Simulation summary

compound  case  method  remark  result
amorphous In-Ga-Zn oxide (In:Ga:Zn = 3:2:1)  O atom (bonded to 2 In, 1 Ga and 1 Zn; to 1 In, 1 Ga and 1 Zn without the defect; 3.49 Å from the defect) at interstitial H (charge +1; as a hydroxyl; nearest metals Ga at 2.4 Å, Ga at 2.7 Å, In at 2.8 Å, Ga at 3.1 Å and Ga at 3.4 Å)  r2SCAN  not checked against measurements; a learned potential made the glass; without the cell's charged background, about 0.2 eV higher per unit of positive charge; with the core hole its sign may differ  initial-state oxygen 1s core-electron binding energy minus its mean value in the film without defects -0.34 eV; initial-state oxygen 1s core-electron binding energy minus that of the same atom without the defect 0.06 eV
a-InZnO (In:Zn = 5:1)  O atom (bonded to 3 In and 1 Zn; 3.86 Å from the defect) at an O vacancy holding one H (charge +1; as H on metal; the missing O was bonded to 4 In and 1 Zn; nearest metals Zn at 1.9 Å, In at 2.4 Å, In at 2.6 Å, In at 2.8 Å and In at 2.8 Å)  r2SCAN  not checked against measurements; a learned potential made the glass; without the cell's charged background, about 0.2 eV higher per unit of positive charge; with the core hole its sign may differ  initial-state oxygen 1s core-electron binding energy minus its mean value in the film without defects 0.48 eV; initial-state oxygen 1s core-electron binding energy minus that of the same atom without the defect 0.15 eV
amorphous-phase InGaZnO4  O atom (bonded to 2 Ga and 1 Zn; 2.64 Å from the defect) at an O vacancy (charge +2; the missing O was bonded to 2 In and 1 Zn; nearest metals Zn at 2.1 Å, In at 2.2 Å, In at 2.4 Å, Ga at 3.1 Å and Ga at 3.4 Å)  r2SCAN  not checked against measurements; a learned potential made the glass; without the cell's charged background, about 0.2 eV higher per unit of positive charge; with the core hole its sign may differ  initial-state oxygen 1s core-electron binding energy minus its mean value in the film without defects -0.14 eV; initial-state oxygen 1s core-electron binding energy minus that of the same atom without the defect 0.40 eV
amorphous In2O3  O atom (bonded to 4 In; 2.87 Å from the defect) at interstitial H (charge -1; as H on metal; nearest metals In at 1.8 Å, In at 2.0 Å, In at 2.8 Å, In at 3.2 Å and In at 3.3 Å)  r2SCAN  not checked against measurements; a learned potential made the glass; usually not the lowest form at this charge; without the cell's charged background, about 0.2 eV higher per unit of positive charge; with the core hole its sign may differ  initial-state oxygen 1s core-electron binding energy minus its mean value in the film without defects 0.63 eV; initial-state oxygen 1s core-electron binding energy minus that of the same atom without the defect -0.17 eV
amorphous InGaZnO_x (In/Ga/Zn molar ratio 10/1/1)  O atom (bonded to 4 In; 2.89 Å from the defect) at an O vacancy holding two H (charge 0; as two H on metals; the missing O was bonded to 4 In; nearest metals In at 2.1 Å, In at 2.2 Å, In at 2.3 Å, In at 2.3 Å and In at 3.4 Å)  r2SCAN  not checked against measurements; a learned potential made the glass; with the core hole its sign may differ  initial-state oxygen 1s core-electron binding energy minus its mean value in the film without defects 0.21 eV; initial-state oxygen 1s core-electron binding energy minus that of the same atom without the defect 0.03 eV
amorphous InGaZnO_x (In/Ga/Zn molar ratio 3/1/2)  O atom (bonded to 3 In and 1 Zn; 2.92 Å from the defect) at an O vacancy (charge 0; the missing O was bonded to 2 In and 2 Zn; nearest metals Zn at 1.7 Å, In at 2.0 Å, Zn at 2.3 Å, In at 2.5 Å and In at 3.2 Å)  r2SCAN  not checked against measurements; a learned potential made the glass; it may ionize in a larger cell; with the core hole its sign may differ  initial-state oxygen 1s core-electron binding energy minus its mean value in the film without defects 0.07 eV; initial-state oxygen 1s core-electron binding energy minus that of the same atom without the defect 0.12 eV
amorphous InGaZnO_x (In/Ga/Zn molar ratio 2/1/2)  O atom (neighbours Zn at 2.05 Å (which has 4 O), In at 2.16 Å (5 O), In at 2.32 Å (5 O), In at 2.32 Å (5 O)), pristine, quenched model 1  r2SCAN  not checked against measurements; a learned potential made the glass  initial-state oxygen 1s core-electron binding energy minus its mean value in the film without defects -0.15 eV
amorphous InGaZnO_x (In/Ga/Zn molar ratio 1/1/4)  O atom (bonded to 1 In, 2 Ga and 1 Zn; 3.71 Å from the defect) at interstitial H (charge +1; as a hydroxyl; nearest metals Zn at 2.3 Å, Ga at 2.5 Å, Zn at 2.5 Å, In at 2.6 Å and Zn at 2.9 Å)  r2SCAN  not checked against measurements; a learned potential made the glass; includes a lasting rearrangement of the glass; without the cell's charged background, about 0.2 eV higher per unit of positive charge; with the core hole its sign may differ  initial-state oxygen 1s core-electron binding energy minus its mean value in the film without defects 0.35 eV; initial-state oxygen 1s core-electron binding energy minus that of the same atom without the defect 0.08 eV
a-InGaO (In:Ga = 2:1)  O atom (bonded to 1 In and 2 Ga; 2.87 Å from the defect) at an O vacancy (charge 0; the missing O was bonded to 1 In and 2 Ga; nearest metals In at 1.7 Å, Ga at 1.8 Å, Ga at 2.5 Å, Ga at 3.3 Å and In at 3.4 Å)  r2SCAN  not checked against measurements; a learned potential made the glass; includes a lasting rearrangement of the glass; with the core hole its sign may differ  initial-state oxygen 1s core-electron binding energy minus its mean value in the film without defects -0.03 eV; initial-state oxygen 1s core-electron binding energy minus that of the same atom without the defect 0.21 eV
amorphous InGaZnO_x (In/Ga/Zn molar ratio 2/2/1)  O atom (bonded to 3 In and 1 Zn; 3.57 Å from the defect) at interstitial H (charge -1; as H on metal; nearest metals Ga at 1.6 Å, In at 1.9 Å, Ga at 2.7 Å, Zn at 3.1 Å and Ga at 3.2 Å)  r2SCAN  not checked against measurements; a learned potential made the glass; usually not the lowest form at this charge; without the cell's charged background, about 0.2 eV higher per unit of positive charge; with the core hole its sign may differ  initial-state oxygen 1s core-electron binding energy minus its mean value in the film without defects 0.14 eV; initial-state oxygen 1s core-electron binding energy minus that of the same atom without the defect -0.17 eV
amorphous InGaZnO_x (In/Ga/Zn molar ratio 5/1/3)  O atom (bonded to 2 In and 2 Zn; 2.69 Å from the defect) at an O vacancy holding two H (charge +2; as one H on metal and a hydroxyl; the missing O was bonded to 2 In and 1 Zn; nearest metals In at 2.0 Å, In at 2.1 Å, Zn at 2.3 Å, In at 3.2 Å and Zn at 3.3 Å)  r2SCAN  not checked against measurements; a learned potential made the glass; without the cell's charged background, about 0.2 eV higher per unit of positive charge; with the core hole its sign may differ  initial-state oxygen 1s core-electron binding energy minus its mean value in the film without defects 0.15 eV; initial-state oxygen 1s core-electron binding energy minus that of the same atom without the defect 0.31 eV
amorphous InGaZnO_x (In/Ga/Zn molar ratio 1/4/1)  O atom (bonded to 2 In and 2 Ga; 2.33 Å from the defect) at an O vacancy (charge +2; the missing O was bonded to 1 In and 2 Ga; nearest metals Ga at 2.4 Å, In at 2.5 Å, Ga at 2.9 Å, Ga at 2.9 Å and Ga at 3.3 Å)  r2SCAN  not checked against measurements; a learned potential made the glass; without the cell's charged background, about 0.2 eV higher per unit of positive charge; with the core hole its sign may differ  initial-state oxygen 1s core-electron binding energy minus its mean value in the film without defects 0.56 eV; initial-state oxygen 1s core-electron binding energy minus that of the same atom without the defect 0.81 eV